Within r²SCAN, the (0 1 0) surface plane of La$_3$Al$_2$Sn$_2$ [Immm] (film 4.6 angstroms in thickness) is found to have a surface energy per unit area of 1.11 J/m².

The (1 0 0) surface plane of BaAgSF [P4/nmm] (film 16.8 angstroms in thickness) was studied in HSE06, where its ⟨d$_{NN}$⟩ equals 2.589 Å, its film thickness measured between the outermost atomic centers equals 15.17 Å and its closest atom–atom distance equals 2.440 Å.

Within LDA, Ta substituting for Ni in Ni3C [R-3c] (1 in 24) (remark: doubtful: it includes the strain energy of another functional's geometry) is found to have a substitutional energy of -0.12 eV.

Within HSE06, tetragonal BaNi$_2$P$_4$ is found to have a DOS within ~0.4 eV of E$_F$ of 0.279 states/eV per atom.

Ti$_3$Ge$_2$ [P4/mbm] was studied in r²SCAN, where its DOS within ~0.4 eV of E$_F$ equals 0.755 states/eV per atom.

Within r²SCAN+SOC, the (10$\bar{1}$0) surface plane of Rh$_3$Sn [P6$_3$/mmc] (film 4.8 angstroms in thickness) is found to have a work function Φ of 4.66 eV.

Within LDA, the (100) surface of La2SnSe5 [Pbam] (8.1 Å film) (remark: doubtful: it includes the strain energy of another functional's geometry) is found to have a surface energy per unit area of 0.51 J/m².

Within PBEsol, SnGe$_6$Se$_3$S$_2$Te$_2$ [Imm2] (remark: doubtful: the cell and its end members may not have kept one structure) is found to have a mixing energy relative to SnGe$_6$Se$_5$Te$_2$ and SnGe$_6$S$_5$Te$_2$ in the Imm2 structure of 1.183 meV/atom.

Within r²SCAN+D3(BJ), the (110) surface of Y4Ag3Zn [P4/mmm] (7.5 Å film) is found to have a calculated bandgap energy of 0.00 eV.

The (1 0 0) surface plane of Pt$_2$Cu$_5$Ge [Pbam] (film 10.5 angstroms in thickness) was studied in HSEsol, where its calculated bandgap energy equals 0.00 eV.

Within r²SCAN, the (1 1 0) surface plane of Fe$_6$Co [I4/mmm] (film 5.9 angstroms in thickness) is found to have a total magnetic moment per atom of 2.67 Bohr magnetons per atom.

Within LDA, Mg2Zn8Se2TeS7 [Pm] is found to have a directionally averaged hole effective mass (harmonic mean) of 0.353 mₑ.

A slab model of the (0001) surface of Fe$_2$Co$_3$ (~8 Å thick ({111} of the parent cubic lattice), outermost Co replaced by Pd) was studied in PBEsol, where its total magnetic moment per atom equals 1.86 Bohr magnetons per atom.

A neutral Pd vacancy (8-fold site) in Pd4CuAl3 [P4/mmm] (32-atom cell) was studied in AM05, where its DOS within ~0.4 eV of E$_F$ equals 0.341 states/eV per atom.

Within r²SCAN, Nb$_4$Pd$_8$TlInGa$_2$ [Fmmm] is found to have a density of 10.77 g/cm^3, a ⟨d$_{NN}$⟩ of 2.758 Å, a unit-cell parameter a of 5.825 Å, a cell length b of 11.72 Å, a length of lattice vector c of 15.19 Å and an average nearest-neighbor distance around In (CN = 12) of 2.833 Å.

YCu$_6$Ge$_2$ [P4/mmm] was studied in HSE06, where its DOS within ~0.4 eV of E$_F$ equals 0.263 states/eV per atom.